Computed values

Si(100)-(2×1), with one NH2 and one H on each dimer, and every NH2 on the same side of the row, Cl atom (bonded to Zr; one of 4 alike) of intact adsorbed ZrCl4, coverage 0.85 per nm² by PBEsol ΔSCF on r2SCAN+rVV10 geometries (remark: not checked against measurements) => Cl 2p3/2 binding energy minus that of Cl bonded to Zr in gaseous ZrCl4 -3.32 eV
bare Mo(110) slab, Cl atom (in ClMoO; bonded to Mo, and to Mo of the surface) of reacted MoOCl4 (split into ClMoO (on Mo) and 3 × Cl (on Mo)), adsorption density 0.89 nm⁻² by PBEsol ΔSCF on r2SCAN+rVV10 geometries (remark: not checked against measurements; other products may be lower) => chemical shift of the chlorine 2p3/2 binding energy relative to chlorine bonded to molybdenum in MoOCl4 vapour, corrected by adding the work function of the adsorbate-free surface -2.15 eV
bare Pt(111) slab, Cl atom (bonded to 3 Pt of the surface) of the adsorbed product of the step MoO2Cl2 → MoO2Cl* + Cl*, adsorption density 0.94 nm⁻² by r2SCAN ΔSCF on r2SCAN+rVV10 geometries (remark: not checked against measurements; the program warned about the relaxation's electronic state; the product may have lower forms) => chemical shift of the chlorine 2p3/2 binding energy relative to chlorine bonded to molybdenum in MoO2Cl2 vapour, corrected by adding the work function of the adsorbate-free surface -2.37 eV, initial-state component of the Cl 2p3/2 binding energy shift with respect to Cl bound to Mo in gaseous MoO2Cl2, vacuum-referenced by adding the adsorbate-free surface's work function 1.04 eV, final-state relaxation contribution to the Cl 2p3/2 chemical shift from chlorine bonded to molybdenum in the free MoO2Cl2 molecule, vacuum-referenced by adding the adsorbate-free surface's work function -3.41 eV
Ru(0001), with a quarter layer of O in hcp hollows (2×2), Cl atom (bonded to In, and to Ru of the surface; one of 2 alike) of intact adsorbed InCl3, coverage 0.99 per nm² by PBEsol ΔSCF on r2SCAN+rVV10 geometries (remark: not checked against measurements; partly dissociated, with a bond stretched by over 18%; at best metastable, as a reacted form is lower) => chemical shift of the chlorine 2p3/2 binding energy relative to chlorine bonded to indium in InCl3 vapour, corrected by adding the work function of the adsorbate-free surface -3.03 eV
AlN(0001), with NH2 on three in four of the top Al atoms and NH3 on the rest, Cl atom (bonded to Mo; one of 2 alike) of intact adsorbed MoO2Cl2, coverage 1.00 per nm² by HSE06 ΔSCF on r2SCAN+rVV10 geometries (remark: not checked against measurements; the slab has an unscreened polarization field; less sure, as electrons probably drifted into a level that the hole pulls down) => Cl 2p3/2 binding energy minus that of Cl bonded to Mo in gaseous MoO2Cl2 -3.64 eV
(10-10) face of beta-Si3N4 bearing 4.5 NH2 and 4.5 NH species per square nanometre, Cl atom (bonded to Hf; one of 4 alike) of intact adsorbed HfCl4, adsorption density 0.76 nm⁻² by PBEsol ΔSCF on r2SCAN+rVV10 geometries (remark: not checked against measurements) => Cl 2p3/2 binding energy minus that of Cl bonded to Hf in gaseous HfCl4 -3.49 eV
(101) surface of α-cristobalite SiO2 with a single-silanol density of 4.9 nm⁻², Cl atom (in Cl4Ta; bonded to Ta) of the adsorbed product of the step O-H* + TaCl5 → O-TaCl4* + HCl, adsorption density 0.61 nm⁻² by PBEsol ΔSCF on r2SCAN+rVV10 geometries (remark: not checked against measurements; the product may have lower forms) => shift in chlorine 2p3/2 binding energy from the average for nonequivalent chlorine atoms bonded to tantalum in TaCl5 vapor -0.63 eV
bare W(110) slab, Cl atom (in Cl3Mo; bonded to Mo, and to 2 W of the surface) of the adsorbed product of the step MoCl4* → MoCl3* + Cl* (earlier: MoCl5 dissociates at its bond to Cl), adsorption density 0.88 nm⁻² by RPBE ΔSCF on r2SCAN+rVV10 geometries (remark: not checked against measurements; the product may have lower forms) => chemical shift of the chlorine 2p3/2 binding energy relative to chlorine bonded to hydrogen in HCl vapour, corrected by adding the work function of the adsorbate-free surface -3.82 eV
bare (0001) surface of α-Al2O3, Cl atom (bonded to Ta; Cl-Ta 2.44 Å) of intact adsorbed TaCl5, adsorption density 0.73 nm⁻² by PBEsol ΔSCF on r2SCAN+rVV10 geometries (remark: not checked against measurements) => Cl 2p3/2 XPS peak shift on the binding-energy scale (zero at Cl bonded to Ta in gas-phase TaCl5, with its heavy neighbor 2.27 Å away) -3.29 eV
hydroxylated monoclinic HfO2(-111) surface (2.3 terminal OH/nm², 2.3 bridging OH/nm²), Cl atom (bonded to Hf of the surface) of reacted SOCl2 (split into ClOS (on Hf and O) and Cl (on Hf)), adsorption density 0.76 nm⁻² by PBEsol ΔSCF on r2SCAN+rVV10 geometries (remark: not checked against measurements; other products may be lower) => Cl 2p3/2 binding energy minus that of Cl bonded to S in gaseous SOCl2 -3.17 eV
clean NiSi(010) surface (indexed in Pnma with b as the shortest axis), Cl atom (in Cl2Ge; bonded to Ge) of reacted GeCl4 (split into Cl3Ge (on Ni and Si) and Cl (on Si)), adsorption density 0.89 nm⁻² by r2SCAN ΔSCF on r2SCAN+rVV10 geometries (remark: not checked against measurements; the thin slab distorts; the surface is metastable, as it has a lower form; other products may be lower; a charge-transfer final state, so the main line may lie higher) => chemical shift of the chlorine 2p3/2 binding energy relative to chlorine bonded to germanium in GeCl4 vapour, corrected by adding the work function of the adsorbate-free surface -3.03 eV, final-state relaxation contribution to the Cl 2p3/2 chemical shift from chlorine bonded to germanium in the free GeCl4 molecule, vacuum-referenced by adding the adsorbate-free surface's work function -2.51 eV
bare Ir(111), Cl atom (bonded to Si, and to Ir of the surface; Cl-Si 2.43 Å, Cl-surface Ir 2.42 Å; one of 2 alike) of intact adsorbed SiHCl3, coverage 0.98 per nm² by PBEsol ΔSCF on r2SCAN+rVV10 geometries (remark: not checked against measurements; partly dissociated, with a bond stretched by over 18%; at best metastable, as a reacted form is lower) => chemical shift of the chlorine 2p3/2 binding energy relative to chlorine bonded to silicon in SiHCl3 vapour, corrected by adding the work function of the adsorbate-free surface -2.77 eV
clean RuAl(110) surface, Cl atom (in Cl2Si; bonded to Si) of reacted SiCl4 (split into Cl2Si (on Ru) and 2 × Cl (on Al and Ru)), adsorption density 1.00 nm⁻² by RPBE ΔSCF on r2SCAN+rVV10 geometries (remark: not checked against measurements; other products may be lower) => chemical shift of the chlorine 2p3/2 binding energy relative to chlorine bonded to silicon in SiCl4 vapour, corrected by adding the work function of the adsorbate-free surface -2.78 eV
clean C54 TiSi2(001) surface, Cl atom (bonded to Hf) of intact adsorbed HfCl4, adsorption density 0.64 nm⁻² by PBEsol ΔSCF on r2SCAN+rVV10 geometries (remark: not checked against measurements; the thin slab distorts; the surface is metastable, as it has a lower form; partly dissociated, with a bond stretched by over 18%) => chemical shift of the chlorine 2p3/2 binding energy relative to chlorine bonded to hafnium in HfCl4 vapour, corrected by adding the work function of the adsorbate-free surface -3.82 eV
bare amorphous InGaZnO4 substrate, Cl atom (bonded to O and Zn of the surface) of reacted Cl2 (split into Cl (on Zn) and Cl (on O and Zn)), adsorption density 0.86 nm⁻² by HSE06 ΔSCF on r2SCAN+rVV10 geometries (remark: not checked against measurements; one small patch, and a learned potential made the glass; other products may be lower; less sure, as electrons probably drifted into a level that the hole pulls down) => Cl 2p3/2 binding energy shift relative to Cl bonded to Cl in gas-phase Cl2 -0.46 eV
bare Rh(111) slab, Cl atom (bonded to 3 Rh of the surface) of reacted ClF3 (split into Cl (on Rh) and 3 × F (on Rh)), adsorption density 1.01 nm⁻² by RPBE ΔSCF on r2SCAN+rVV10 geometries (remark: not checked against measurements; other products may be lower) => Cl 2p3/2 binding energy shift relative to Cl bonded to 3 F in gas-phase ClF3, with the work function of the adsorbate-free surface added -8.85 eV
bare Co(0001) slab, Cl atom (bonded to Mo) of intact adsorbed MoCl5, adsorption density 1.19 nm⁻² by PBEsol ΔSCF on r2SCAN+rVV10 geometries (remark: not checked against measurements; at best metastable, as a reacted form is lower; a charge-transfer final state, so the main line may lie higher) => chemical shift of the chlorine 2p3/2 binding energy relative to chlorine bonded to hydrogen in HCl vapour, corrected by adding the work function of the adsorbate-free surface -4.64 eV